[hybrid DFT (HSE06)] H interstitial near SiO2 on both polar faces of GaN, 2.4 Å into the amorphous SiO2 from interface 2, the N face, (000-1), of GaN against SiO2, bonded to 1 O at charge +1, bonded to 1 Ga at charge -1, Fermi level at the VBM of GaN, against H2 molecules (remark: one site in one model; not checked against measurements): defect formation energy in charge state +1 = -2.71 eV
[r2SCAN with semicore states] amorphous mixed oxide of indium, gallium and zinc in the atomic proportions 1:3:2, In atom (bonded to 5 O at 2.04 to 2.20 Å), sample 2, generated by quenching, no defect introduced (remark: such values missed their lab check, which had only other elements; a learned potential made the glass): ¹¹⁵In C_Q = -257 MHz
[r2SCAN+rVV10] OsCp2 adsorbed on bare Cu(111), adsorbed as the whole molecule, 1.14 per square nanometre (remark: this method missed its lab check): adsorbate binding energy Eb (more negative = stronger binding) = -0.77 eV
[LAK ΔSCF on r2SCAN geometries] amorphous In-Ga-Zn oxide (In:Ga:Zn = 1:1:4), O atom (of a hydroxyl; neighbours Zn at 1.99 Å (which has 4 O), Zn at 2.03 Å (5 O); H at 0.969 Å; 0.97 Å from the defect) at interstitial H (charge -1; as a hydroxyl; nearest metals Zn at 2.4 Å, Zn at 2.4 Å, Ga at 3.1 Å, In at 3.4 Å and Ga at 3.4 Å) (remark: a learned potential made the glass; metals trap two of the electrons, and in HSE06 such forms are almost never as stable as charge +1; without the cell's charged background, about 0.2 eV higher per unit of positive charge): core-electron binding energy shift ΔCEBE of O 1s from the O mean in the defect-free film = 0.70 eV
[harmonic transition-state theory on r2SCAN+rVV10//rev-vdW-DF2] reaction NH3* + O* → NH2* + OH* on the Ni/Si-terminated NiSi(111) surface (remark: the same calculation in rev-vdW-DF2 missed its lab check on barriers): log10 of the forward rate coefficient in s⁻¹ per surface site at 200 °C, for unit coverages of the reactants = 6.3, log10 of the forward rate coefficient in s⁻¹ per surface site at 300 °C, for unit coverages of the reactants = 7.3, log10 of the forward rate coefficient in s⁻¹ per surface site at 400 °C, for unit coverages of the reactants = 8.0, log₁₀(k_−1/s⁻¹), reverse step, per site with θ = 1 for each reacting adsorbate, T = 300 °C = 5.7
[rev-vdW-DF2 on r2SCAN+rVV10 geometries] one V atom on free-standing monolayer 1H-MoS2 with O in place of both S atoms of one column (remark: the same calculation in r2SCAN+rVV10 missed its lab check; a lower state that displaces an atom of the sheet isn't counted): binding energy at the most stable site, relative to the free atom (positive = bound) = 2.94 eV, most favorable site energy, adatom on the perfect sheet as reference = -0.28 eV
[DFT (r2SCAN)] amorphous Ga2O3, Ga atom (neighbours O at 1.84, 1.84 and 1.85 Å; nearest metal Ga at 3.03 Å; 1.67 Å from the defect) with the most spin in its sphere at an O vacancy (charge +1; the missing O was bonded to 3 Ga; nearest metals Ga at 1.7 Å, Ga at 1.9 Å, Ga at 2.1 Å, Ga at 3.0 Å and Ga at 3.5 Å) (remark: a learned potential made the glass; this form is never the stable one in HSE06): site-projected s spin magnetisation (PAW sphere) = 0.089 electrons, α minus β p-electron population in the atom's PAW sphere = 0.095 electrons, atomic d spin population ρd within the PAW radius = 0.010 electrons
[DFT (r2SCAN)] S_i at the asymmetric 70° GB (10 -6 -4 1)/(8 -6 -2 -9), hcp Ru, stability rank 25 (of 76 sites, from the most stable down) by ML interatomic potential, 0.99 solute atoms per nm² of area: minimum S-Ru distance = 2.16 Å, Bader charge of the S solute = -0.54 e, V_Vor of solute S = 13.4 Å3
[r2SCAN+rVV10//rev-vdW-DF2] the reaction CH3C(CH2)N* → CH3C(CH)N* + H* on W(110) (remark: the same calculation in rev-vdW-DF2 missed its lab check): ETS − EIS, with the adsorbed reactant as initial state = 0.35 eV
[HSE06 ΔSCF] Si(001)–SiO2 interface model 3, added O atom (bonded to 1 H at 0.97 Å and 1 Si at 1.64 Å with an angle of 119°; 0.1 Å into the amorphous SiO2 from the interface) at a Si dangling bond (backed by three Si, a centre of the Pb family) with added OH (charge 0; 0.3 Å into the Si from the interface) in a stack (remark: atoms' shifts narrowly missed their lab check; one small model of the interface; includes a wider rearrangement of the stack; atoms move off their sites): ΔEB(O 1s) referenced to the average line position inside the a-SiO2 layer without the defect = -1.37 eV
[r2SCAN ΔSCF on r2SCAN+rVV10 geometries] non-crystalline Si3N4 functionalized with NH2 at 4.3 groups/nm² and NH at 4.3 groups/nm², Al atom (bonded to 3 C, and to N of the surface) of intact adsorbed AlEt3, 0.86 nm⁻² coverage (remark: not checked against measurements; one small patch, and a learned potential made the glass; the surface is metastable, as it has a lower form): Al 2p3/2 core-electron binding energy shift (ΔCEBE) from Al attached to 3 C in gaseous Al(C2H5)3 = -3.19 eV, initial-state part of the Al 2p3/2 shift (relative to Al bonded to 3 C in gaseous AlEt3) = -1.96 eV, final-state (screening) part of the Al 2p3/2 shift (relative to Al bonded to 3 C in gaseous AlEt3) = -1.23 eV
[DFT (LDA)] wurtzite Al0.67Sc0.33N with Y on 8.33% of the cation sites, (0001) film at -1% biaxial strain, one quasi-random Al28Sc16Y4N48 cell, lowest unconstrained path found for polarization reversal in 48 formula units (remark: not checked against measurements): switching barrier Eb = 70.0 meV per formula unit
[DFT (r2SCAN)] layered hexagonal (held flat) GaN with B on 16.7% of the cation sites, clamped to the wurtzite phase's (0001) plane at -1% biaxial strain, one quasi-random Ga40B8N48 cell (remark: not checked against measurements): ΔE relative to the wurtzite film = 413.4 meV per formula unit
[PBEsol + Landauer transport] bcc Mo(110)/C/bcc Mo(110) junction with 3.6 C atoms per nm², stack order bottom → top, close-packed rows ∥ (remark: the same calculation in r2SCAN missed its lab check on sharp joins of pure metals; an idealized interface): ASR (area-specific resistance) = 0.382 fΩ m², mean electron reflection probability = 31.3 %, Landauer conductance per unit area = 0.8199 ×10¹⁵ S/m²
[transition-state theory with Eckart tunneling on ωB97M-V//ωB97X-D3(BJ)] Hf(N(CH3)2)3(SiH3) + HN(CH3)2 product channel of the gas-phase Hf(N(CH3)2)4 + SiH4 reaction (remark: not checked against measurements): log10 rate constant (cm3 molecule-1 s-1, 100 °C, high-P limit) = -28.7, log10 rate constant (cm3 molecule-1 s-1, 200 °C, high-P limit) = -25.4, log10 rate constant (cm3 molecule-1 s-1, 300 °C, high-P limit) = -23.2, log10 rate constant (cm3 molecule-1 s-1, 400 °C, high-P limit) = -21.6
[ωB97M-V/C-PCM//B3LYP-D4 with no outer waters and a literature proton hydration energy] dissociation of [Ag(C6H5N3)(H2O)3]⁺ into [Ag(C6H4N3)(H2O)], 2 H2O and H⁺ in aqueous solution, ligand, in any protonation state: benzotriazole (remark: the same calculation in ωB97M-V/SMD missed its lab check; a structure keeps a stray imaginary mode): acidity constant pK_a at 25 °C = 0.5
[HSE06 on r2SCAN+rVV10 geometries] Pca2₁ HfO2 with Zr on 25% of cation sites, the dopants filling neighbouring cation planes one after another along b, relaxed lattice, Hf24Zr8O64 simulation cell: calculated band gap Eg (counting any defect levels) = 5.8 eV
[HSE06-D3(BJ)//r2SCAN+rVV10] amorphous HfO2 with 6.7×10¹⁴ OH/cm², reaction O-[C6H11]* + MoCl5 → O-MoCl4* + [C6H11]Cl at a full inhibitor layer of 3-hexyne (bound by hexyne + H* → C6H11*; 2.5 per nm²), simulation cell cross-section 1.19 nm² (remark: not checked against measurements; one patch of a glass that a learned potential made): final-state energy with products adsorbed, relative to reactants at infinite separation = -1.54 eV
[r2SCAN+rVV10] wurtzite AlN co-doped with Ca (12.5% of cation sites) and Ge (12.5% of cation sites), zero pressure, one Al36Ca6Ge6N48 SQS: longitudinal bulk acoustic wave velocity along the c axis, open circuit = 9.65 km s⁻¹
[harmonic transition-state theory on RPBE//rev-vdW-DF2] the reaction AlH(Cp)* → Al(Cp)* + H* on Al-terminated γ-TiAl(110): log10 of the forward rate constant in s⁻¹ at 200 °C = 8.6, log10 of the forward rate constant in s⁻¹ at 300 °C = 9.5, log10 of the forward rate constant in s⁻¹ at 400 °C = 10.2, log₁₀(k_−1/s⁻¹), reverse step, per site with θ = 1 for each reacting adsorbate, T = 300 °C = 5.2
[DFT-PBEsol] wurtzite Al0.75Sc0.25N co-doped with Mg (2.08% of cation sites) and Zr (2.08% of cation sites), zero pressure, one Al34Sc12ZrMgN48 SQS: longitudinal bulk acoustic wave velocity along the c axis, open circuit = 8.82 km s⁻¹
[transition-state theory on rev-vdW-DF2//r2SCAN+rVV10] α-AlF3(01-12) with an added AlF3 monomer, ligand transfer F* + SiCl2(CH3)2 → Cl* + SiFCl(CH3)2, which hands Cl to the added Al atom (originally bonded to 5 F), 1.92 nm^2 surface supercell (remark: r2SCAN+rVV10 missed its lab check on barriers; the barrier may be largely the molecule's release from another site): log10 of the rate of passing over the activation barrier in s⁻¹ per available site, gas reactant at 1 Torr, 150 °C = -9.2, log10 of the rate of passing over the activation barrier in s⁻¹ per available site, gas reactant at 1 Torr, 250 °C = -7.3, log10 of the rate of passing over the activation barrier in s⁻¹ per available site, gas reactant at 1 Torr, 350 °C = -6.0, log10(k/s⁻¹) from the adsorbed state at 150 °C = -5.3, log10(k/s⁻¹) from the adsorbed state at 250 °C = -1.8, log10(k/s⁻¹) from the adsorbed state at 350 °C = 0.5
[transition-state theory on ωB97M-V//PBE0-D3(BJ)] gas-phase reaction Hf(NHEt)(NMe2)3 → Hf(NH2)(NMe2)3 + C2H4 (remark: not checked against measurements): decadic logarithm of k∞ in s⁻¹ at a temperature of 200 °C = -17.7, decadic logarithm of k∞ in s⁻¹ at a temperature of 300 °C = -12.3, decadic logarithm of k∞ in s⁻¹ at a temperature of 400 °C = -8.4
[ωB97M-V//ωB97X-D3(BJ)] gas-phase ion-pair formation e⁻ + AsHEt → AsH⁻ + C2H5⁺ + e⁻ (remark: not checked against measurements): thermochemical threshold at 0 K = 9.34 eV
[LAK ΔSCF on r2SCAN geometries] amorphous In-Ga-Zn oxide (In:Ga:Zn = 1:1:2), O atom (neighbours Ga at 1.82 Å (which has 4 O), Ga at 1.86 Å (4 O), Ga at 2.26 Å (6 O); 3.68 Å from the defect) at an O vacancy holding one H (charge +1; as H on metal; the missing O was bonded to 1 In and 2 Zn; nearest metals Zn at 1.8 Å, In at 2.0 Å, Zn at 2.8 Å, Zn at 2.9 Å and Zn at 3.0 Å) (remark: not checked against measurements; a learned potential made the glass; without the cell's charged background, about 0.2 eV higher per unit of positive charge): core-electron binding energy shift ΔCEBE of O 1s from the O mean in the defect-free film = 0.28 eV
[HSE06 on r2SCAN geometries] a-InGaZnO4 (cooling rate 3 K/ps), O atom (bonded to 3 In and 1 Zn at 1.99 to 2.25 Å), sample 4, generated by quenching, no defect introduced (remark: such values missed their lab check; a learned potential made the glass; the sign means little, as η is near 1): ¹⁷O quadrupole coupling constant (C_Q) = -2.41 MHz
[r2SCAN+rVV10] substrate-free Hf0.5Zr0.5O2 film 6 cation layers thick, cut parallel to the (010) plane of the monoclinic P21/c crystal, ordered in alternate Hf and Zr planes, 1×2 simulation cell, zero adsorbate coverage (remark: not checked against measurements; the k-mesh can miss a band edge): two-surface average ionization energy (IE) = 8.25 eV, electron affinity averaged over both surfaces = 4.14 eV, calculated band gap Eg (counting any surface states) = 4.1 eV
[DFT-PBEsol] polar Pca2₁ phase of HfO2 with 12.5 cat.% La and 12.5 cat.% Ta, cell relaxed to zero stress, single Hf24La4Ta4O64 SQS, lowest-energy polarization inversion path found with no imposed uniformity, 32 f.u. (remark: not checked against measurements; the polar phase is strongly distorted; the saddle is unconfirmed): switching barrier Eb = 4.2 meV per formula unit
[DFT (LDA)] wz-GaN with a cation-site Sc concentration of 33.3%, (0001)-oriented film at -2% epitaxial strain, biaxial, one Ga32Sc16N48 special quasirandom structure, uniform switching through the hexagonal layered (h-BN-type) phase (remark: the same calculation in r2SCAN+rVV10 missed its lab check; real films switch at far lower fields): intrinsic coercive field from the maximum slope of the switching path, forward = 33.1 MV/cm, ideal coercive field from the steepest point of the switching energy profile, backward = 33.1 MV/cm
[rev-vdW-DF2//r2SCAN+rVV10] clean (0001) facet of α-Al2O3, reaction Al(CF3COO)* + CF3COOH(g) → Al(CF3COO)2* + H* (on O) at a top Al atom (originally bonded to 3 O), 1.37 nm^2 surface supercell (remark: not checked against measurements; a state may be metastable): reaction energy of ligand uptake = -2.95 eV
[r2SCAN + spin-orbit coupling] orthorhombic NbRuB in Pmma, relaxed using the r2SCAN functional, b the shortest axis and a the longest: ballistic conductance per unit area across the (001) plane = 0.278 ×10¹⁵ S/m², ballistic conductance per unit area across the (100) plane = 0.342 ×10¹⁵ S/m², ballistic conductance per unit area across the (010) plane = 0.737 ×10¹⁵ S/m², ballistic conductance per unit area across the (110) plane = 0.719 ×10¹⁵ S/m², ballistic conductance per unit area across the (101) plane = 0.313 ×10¹⁵ S/m², ballistic conductance per unit area across the (011) plane = 0.675 ×10¹⁵ S/m²
[ωB97M-V//ωB97X-D3(BJ)] gas-phase bond fission of WOCl4(OH2) yielding WOCl3(OH2) + Cl (remark: not checked against measurements): bond dissociation energy at 0 K = 2.44 eV